Simulation summary

Al2Lu intermetallic (space group No. 227), off-stoichiometric, +0.2 at.% Al by r2SCAN + dilute-defect thermodynamics (remark: this method missed its lab check on diffusion in compounds) → effective activation energy for Al vacancy-mediated diffusion at 300 °C (formation + migration) 3.11 eV, effective activation energy for Lu vacancy-mediated diffusion at 300 °C (formation + migration) 1.69 eV, apparent diffusion activation energy at 300 °C, Al antisite–vacancy complex mechanism, formation plus migration 2.28 eV, apparent diffusion activation energy at 300 °C, Lu antisite–vacancy complex mechanism, formation plus migration 6.59 eV, Q_eff for diffusion via divacancies at 300 °C, E_f + E_m 3.60 eV, Arrhenius activation energy of diffusion by Al interstitials at 300 °C, including defect formation and migration 3.75 eV
Al8Mo3 intermetallic (space group No. 12), 0.2 at% Al above stoichiometry, axes chosen so that β = 101° by PBEsol + dilute-defect thermodynamics (remark: the same calculation in r2SCAN missed its lab check on diffusion in compounds) → effective diffusion activation energy, Al vacancy mechanism, c direction, 300 °C, including vacancy formation and migration 3.64 eV, c-axis effective activation energy for diffusion mediated by Al interstitials at 300 °C, E_f + E_m 4.57 eV
CuAl (space group C2/m), 0.2 at.% excess Cu, cell with β = 125° by RPBE + dilute-defect thermodynamics (remark: the same calculation in r2SCAN missed its lab check on diffusion in compounds) → apparent activation energy for a-axis diffusion by the Al vacancy mechanism at 300 °C, vacancy formation plus migration 1.46 eV, apparent activation energy for a-axis diffusion by the Cu vacancy mechanism at 300 °C, vacancy formation plus migration 1.65 eV, total effective diffusion barrier (formation + migration) for Al_i along [100] at 300 °C 2.00 eV, total effective diffusion barrier (formation + migration) for Cu_i along [100] at 300 °C 1.62 eV
Al3Ni intermetallic (space group No. 62), off-stoichiometric, +0.2 at.% Al by r2SCAN + dilute-defect thermodynamics (remark: this method missed its lab check on diffusion in compounds) → effective diffusion activation energy, Al vacancy mechanism, c direction, 300 °C, including vacancy formation and migration 2.35 eV, c-axis effective activation energy for diffusion mediated by Al interstitials at 300 °C, E_f + E_m 2.40 eV, c-axis effective activation energy for diffusion mediated by Ni interstitials at 300 °C, E_f + E_m 3.69 eV
Al5Mo intermetallic (space group No. 167), off-stoichiometric, +0.2 at.% Mo by RPBE + dilute-defect thermodynamics (remark: the same calculation in r2SCAN missed its lab check on diffusion in compounds) → effective diffusion activation energy, Al vacancy mechanism, c direction, 300 °C, including vacancy formation and migration 1.01 eV, Arrhenius activation energy of D_c for the Al antisite-vacancy pair at 300 °C, including defect formation and migration 9.79 eV, Arrhenius activation energy of D_c for the Mo antisite-vacancy pair at 300 °C, including defect formation and migration 2.42 eV
Zr4Al3 (space group P6/mmm), 0.2 at.% excess Al by RPBE + dilute-defect thermodynamics (remark: the same calculation in r2SCAN missed its lab check on diffusion in compounds; a lower path may exist) → effective diffusion activation energy, Al vacancy mechanism, c direction, 300 °C, including vacancy formation and migration 8.90 eV, Arrhenius activation energy of D_c for the Zr antisite-vacancy pair at 300 °C, including defect formation and migration 10.24 eV, Q_eff for c-axis diffusion via divacancies at 300 °C, E_f + E_m 6.11 eV, c-axis effective activation energy for diffusion mediated by Al interstitials at 300 °C, E_f + E_m 4.15 eV, c-axis effective activation energy for diffusion mediated by Zr interstitials at 300 °C, E_f + E_m 5.97 eV
Ni2Al3 intermetallic (space group No. 164), off-stoichiometric, +0.2 at.% Al by r2SCAN + dilute-defect thermodynamics (remark: this method missed its lab check on diffusion in compounds) → effective diffusion activation energy, Al vacancy mechanism, c direction, 300 °C, including vacancy formation and migration 4.28 eV, effective diffusion activation energy, Ni vacancy mechanism, c direction, 300 °C, including vacancy formation and migration 3.20 eV
Al5W intermetallic (space group No. 182), off-stoichiometric, +0.2 at.% Al by RPBE + dilute-defect thermodynamics (remark: the same calculation in r2SCAN missed its lab check on diffusion in compounds) → effective diffusion activation energy, Al vacancy mechanism, c direction, 300 °C, including vacancy formation and migration 2.20 eV, Arrhenius activation energy of D_c for the Al antisite-vacancy pair at 300 °C, including defect formation and migration 4.72 eV, c-axis effective activation energy for diffusion mediated by Al interstitials at 300 °C, E_f + E_m 4.19 eV
PdAl (space group P213), 0.2 at.% excess Pd by r2SCAN + dilute-defect thermodynamics (remark: this method missed its lab check on diffusion in compounds) → effective activation energy for Al vacancy-mediated diffusion at 300 °C (formation + migration) 2.03 eV, effective activation energy for Pd vacancy-mediated diffusion at 300 °C (formation + migration) 4.42 eV, apparent diffusion activation energy at 300 °C, Al antisite–vacancy complex mechanism, formation plus migration 7.61 eV, apparent diffusion activation energy at 300 °C, Pd antisite–vacancy complex mechanism, formation plus migration 1.88 eV, Q_eff for diffusion via divacancies at 300 °C, E_f + E_m 4.01 eV, Arrhenius activation energy of diffusion by Al interstitials at 300 °C, including defect formation and migration 4.66 eV